Calculated properties

NiW (space group P4/mmm), under +1.2% shear between [100] and [001] by AM05 => density of states within about 0.2 eV of the Fermi level 0.908 states/eV per atom, energy relative to the unstrained cell 1.062 meV/atom, shear stress 2.177 GPa
Ni3Ag3Al2 (space group R3m), at 20 gigapascals by PBE => density of states within about 0.2 eV of the Fermi level 0.463 states/eV per atom
HfZr2V2N5 (space group R-3m), (11-20) in-plane biaxial strain of +4.5% by PBEsol => density of states within about 0.2 eV of the Fermi level 0.550 states/eV per atom, energy relative to the unstrained cell 63.63 meV/atom, mean in-plane stress, positive in tension 20.90 GPa
SrRu2PbO6 (space group P4/mmm), at 2 gigapascals by PBEsol => density of states within about 0.2 eV of the Fermi level 1.024 states/eV per atom
TaTiSiGe (space group Pmm2) by RPBE => density of states within about 0.2 eV of the Fermi level 0.488 states/eV per atom
W2MoGe2Si4 (space group Cm) by PBEsol => density of states within about 0.2 eV of the Fermi level 0.132 states/eV per atom
HfZrN2 (space group P-6m2) by optB88-vdW => density of states within about 0.2 eV of the Fermi level 0.269 states/eV per atom, mean Fermi velocity 6.093 10⁵ m/s
Fe6Ga2C (space group P4/mmm), -3.6% biaxial strain in the (100) plane by LDA => density of states within about 0.2 eV of the Fermi level 0.903 states/eV per atom, spin polarisation near the Fermi level -46.15 %, largest spin moment on one atom 2.143 μB
MnFe2Si (space group Fm-3m) by PBE (remark: not the ground state) => density of states within about 0.2 eV of the Fermi level 1.019 states/eV per atom, mean Fermi velocity 1.282 10⁵ m/s, spin polarisation near the Fermi level 97.99 %, elastic constant C11 254.2 GPa, elastic constant C12 231.6 GPa, elastic constant C44 170.2 GPa
α-Sn (space group Fd-3m) by r²SCAN => density of states within about 0.2 eV of the Fermi level 0.030 states/eV per atom, shear modulus (Hill average) 25.11 GPa, Young's modulus (Hill average) 63.06 GPa, elastic constant C11 66.73 GPa, elastic constant C12 31.18 GPa, elastic constant C44 31.65 GPa; vs experiment: C11 69 GPa (cubic, single crystal), C12 29.3 GPa (gray tin), C44 36.2 GPa (gray tin); Sn (I41/amd): shear modulus 21 GPa; Sn (β (tetragonal), I41/amd): Young's modulus 44 GPa
FeCoSi4 (space group R-3m), uniaxial [1-100] strain of -2.4% by SCAN => density of states within about 0.2 eV of the Fermi level 0.566 states/eV per atom
AlB2-type ScB2 (space group P6/mmm), uniaxial [1-100] strain of -0.5% by PBEsol => density of states within about 0.2 eV of the Fermi level 0.307 states/eV per atom, mean Fermi velocity 6.077 10⁵ m/s, energy relative to the unstrained cell 0.490 meV/atom, uniaxial stress, positive in tension -2.549 GPa